Calculated properties

At the PBEsol level, Rh<sub>4</sub>CuAl<sub>5</sub> (space group P-6m2, #187) shows a volume per atom of 13.8 Å³ per atom.
At the SevenNet-l3i5 (machine-learned potential) level, Mg<sub>2</sub>Zn<sub>2</sub>S<sub>3</sub>Te (space group R3m, #160) (ε<sub>biax</sub> = -0.75% in the (0001) plane) shows a strain energy of 0.752 meV atom⁻¹ and an average of the two in-plane principal stresses (tension taken as positive) of -0.674 GPa.
At the GW (G0W0@r2SCAN) level, CsI<sub>2</sub> (space group C2/m, #12) shows a theoretical E<sub>gap</sub> of 3.28 eV.
At the r²SCAN level, Zn<sub>3</sub>BiClI<sub>2</sub> (space group Pm, #6) shows a theoretical lowest direct band-gap energy E<sub>dir</sub> of 0.482 eV.